| Compound | Case | Functional | Remark | Intra-adsorbate Al–N bond length [Å] | Longest C-N bond length in the adsorbate [Å] |
|---|---|---|---|---|---|
| Al(dmap)(CH3) adsorbed on Al-terminated NiAl(100) | dmap: 1-dimethylamino-2-propoxide | rev-vdW-DF2 | some starts fell apart, so it may be short-lived | 2.11 | 1.49 |